Calculated properties

When Ti replacing Al in wurtzite aluminum nitride [P6_3mc] (charge 0, spin 1/2, about Cs symmetry, nucleus: Ti with 4 N at 1.96 to 2.06 Å, part of the defect and with the most spin) is calculated with HSE06 (remark: transition-metal guests' couplings missed their lab check; the orbital term is left out, and may be large), the ⁴⁷Ti anisotropic hyperfine coupling b (A∥ = a + 2b) is 16.1 MHz.
We ran r²SCAN on HSE06 geometries on Ti replacing Hf next to Si replacing Hf in ferroelectric orthorhombic hafnium oxide (charge -3, spin 3/2, about C1 symmetry, nucleus: Ti with 7 O at 2.19 to 2.40 Å, part of the defect and with the most spin) (remark: transition-metal guests' couplings missed their lab check; a state with opposed spins is lower; the ground state is unsure; the electron may be partly the host's own; the orbital term is left out, and may be large; in a test radical the isotropic part was over 25% off the all-electron value) and found that its ⁴⁷Ti anisotropic hyperfine coupling b (A∥ = a + 2b) is -1.44 MHz.